Calculated properties

At the HSE06 on r2SCAN geometries level, Al-substituted SiGe (F-43m, 3.12% Al occupancy on the Ge site, 7.3×10²⁰ cm⁻³) (atomically ordered alloy, neutral dopants on a regular lattice, r2SCAN cell of the dopant-free crystal, SOC off) (remark: not checked against measurements) shows a band velocity relative to the undoped band's (corrected for the array's band folding, at the Fermi surface) of 0.99, a spectral weight kept by the unfolded band (at the Fermi surface) of 93 %, a share of the band on Al (at the Fermi surface) of 2.6 % and a share of the band on the replaced atom before doping (at the Fermi surface) of 1.9 %.

At the TASK on r2SCAN geometries level, InGaZnO4 (space group R3m) doped with 1.4×10²¹ cm⁻³ Ge on 11.1% of the Ga sites (Ga and Zn ordered into separate layers, periodic impurities in the neutral charge state, lattice vectors from r2SCAN before doping, SOC off) (remark: not checked against measurements) shows a band velocity relative to the undoped band's (corrected for the array's band folding, at the Fermi surface) of 1.01, a spectral weight kept by the unfolded band (at the Fermi surface) of 96 %, a share of the band on Ge (at the Fermi surface) of 5.0 % and a share of the band on the replaced atom before doping (at the Fermi surface) of 2.1 %.

According to LAK on r2SCAN geometries, cubic In2O3 (space group Ia-3) in which Ga replaces 1.56% of the In atoms (4.8×10²⁰ cm⁻³) (periodic supercell, dopant charge state q = 0, site next to 6 O, undoped r2SCAN cell parameters, site point group -3, SOC not included) (remark: not checked against measurements; another form is close in energy, and other methods may prefer it) has a band velocity relative to the undoped band's (corrected for the array's band folding, conduction band, at the level that one electron per dopant would reach) of 1, a spectral weight kept by the unfolded band (conduction band, at the level that one electron per dopant would reach) of 100 %, a share of the band on Ga (conduction band, at the level that one electron per dopant would reach) of 0.7 % and a share of the band on the replaced atom before doping (conduction band, at the level that one electron per dopant would reach) of 1.0 %.

According to TASK on r2SCAN geometries, Sn-substituted InAs (F-43m, 3.12% Sn occupancy on the In site, 5.6×10²⁰ cm⁻³) (non-SOC calculation, ordered array of charge-neutral dopants, undoped r2SCAN+rVV10 cell parameters) (remark: not checked against measurements) has a band velocity relative to the undoped band's (corrected for the array's band folding, at the Fermi surface) of 0.94, a spectral weight kept by the unfolded band (at the Fermi surface) of 72 %, a share of the band on Sn (at the Fermi surface) of 7.0 % and a share of the band on the replaced atom before doping (at the Fermi surface) of 1.8 %.

According to HSE06 on r2SCAN geometries, C-substituted SiGe (F-43m, 3.7% C occupancy on the Ge site, 8.7×10²⁰ cm⁻³) (atomically ordered alloy, neutral dopants on a regular lattice, r2SCAN cell of the dopant-free crystal, SOC off) (remark: not checked against measurements) has a band velocity relative to the undoped band's (corrected for the array's band folding, conduction band, at the level that one electron per dopant would reach) of 0.97, a spectral weight kept by the unfolded band (conduction band, at the level that one electron per dopant would reach) of 90 %, a share of the band on C (conduction band, at the level that one electron per dopant would reach) of 2.5 % and a share of the band on the replaced atom before doping (conduction band, at the level that one electron per dopant would reach) of 2.0 %.

At the LAK on r2SCAN geometries level, 4H-SiC:B (P63mc, [B] = 1.3×10²¹ cm⁻³, 2.78% of Si sites) (periodic neutral impurity centers of 3m symmetry, hexagonal site with a first shell of 4 C, pristine r2SCAN lattice vectors, non-SOC calculation) (remark: not checked against measurements; another form is close in energy, and other methods may prefer it) shows a band velocity relative to the undoped band's (corrected for the array's band folding, at the Fermi surface) of 1.01, a spectral weight kept by the unfolded band (at the Fermi surface) of 88 %, a share of the band on B (at the Fermi surface) of 2.2 % and a share of the band on the replaced atom before doping (at the Fermi surface) of 0.7 %.

At the HSE06 on r2SCAN geometries level, heavily scandium-doped ZnO (P63mc, 2.78% of the zinc replaced, 1.2×10²¹ dopant atoms/cm³) (periodic charge-neutral doping, pristine r2SCAN lattice constants, SOC not included) (remark: not checked against measurements) shows a band velocity relative to the undoped band's (corrected for the array's band folding, at the Fermi surface) of 1.01, a spectral weight kept by the unfolded band (at the Fermi surface) of 99 %, a share of the band on Sc (at the Fermi surface) of 1.0 % and a share of the band on the replaced atom before doping (at the Fermi surface) of 1.3 %.

According to HSE06 on r2SCAN geometries, diamond-cubic Ge (Fd-3m) with 3.12% of its atoms replaced by P (1.4×10²¹ cm⁻³) (neutral dopants in a periodic supercell, undoped r2SCAN lattice parameters, without SOC, CBM taken at L) (remark: not checked against measurements) has a band velocity relative to the undoped band's (corrected for the array's band folding, at the Fermi surface) of 0.99, a spectral weight kept by the unfolded band (at the Fermi surface) of 89 %, a share of the band on P (at the Fermi surface) of 7.4 % and a share of the band on the replaced atom before doping (at the Fermi surface) of 3.1 %.

According to r²SCAN, InGaZnO4 (R3m) with Sn on 11.1% of the Ga sites (1.4×10²¹ cm⁻³) (crystal with Ga and Zn in separate layers, periodic array of neutral dopants, at the undoped r2SCAN lattice, no spin-orbit coupling) (remark: not checked against measurements) has a band velocity relative to the undoped band's (corrected for the array's band folding, at the Fermi surface) of 0.99, a spectral weight kept by the unfolded band (at the Fermi surface) of 90 %, a share of the band on Sn (at the Fermi surface) of 7.5 % and a share of the band on the replaced atom before doping (at the Fermi surface) of 1.8 %.

According to LAK on r2SCAN geometries, C-substituted InP (F-43m, 3.12% C occupancy on the P site, 6.1×10²⁰ cm⁻³) (non-SOC calculation, ordered array of charge-neutral dopants, undoped r2SCAN+rVV10 cell parameters) (remark: not checked against measurements) has a band velocity relative to the undoped band's (corrected for the array's band folding, at the Fermi surface) of 0.97, a spectral weight kept by the unfolded band (at the Fermi surface) of 98 %, a share of the band on C (at the Fermi surface) of 3.2 % and a share of the band on the replaced atom before doping (at the Fermi surface) of 2.3 %.

At the TASK on r2SCAN geometries level, InGaZnO4 (space group R3m) doped with 3.1×10²¹ cm⁻³ Lu on 25% of the Zn sites (Ga and Zn ordered into separate layers, periodic impurities in the neutral charge state, lattice vectors from r2SCAN before doping, SOC off) (remark: not checked against measurements) shows a band velocity relative to the undoped band's (corrected for the array's band folding, at the Fermi surface) of 1.01, a spectral weight kept by the unfolded band (at the Fermi surface) of 97 %, a share of the band on Lu (at the Fermi surface) of 1.9 % and a share of the band on the replaced atom before doping (at the Fermi surface) of 1.9 %.

At the LAK on r2SCAN geometries level, zinc-blende SiC (3C, F-43m) containing 4.5×10²⁰ Ge atoms/cm³ in place of 0.926% of the C atoms (periodic charge-neutral doping, pristine r2SCAN lattice constants, SOC not included) (remark: not checked against measurements) shows a band velocity relative to the undoped band's (corrected for the array's band folding, conduction band, at the level that one electron per dopant would reach) of 1, a spectral weight kept by the unfolded band (conduction band, at the level that one electron per dopant would reach) of 95 %, a share of the band on Ge (conduction band, at the level that one electron per dopant would reach) of 1.1 % and a share of the band on the replaced atom before doping (conduction band, at the level that one electron per dopant would reach) of 0.2 %.